Crystal  Symmetry  Case  Functional  Mean atomic volume [Å³ per atom]
rhombohedral Sc2InAlO6  No. 146  ordered R3 structure with 77% unlike-atom pairs  DFT (PBE)  11.4
tetragonal GeSb2S2Te2  No. 119  -  PET-MAD-S 1.6 (machine-learned potential)  28.3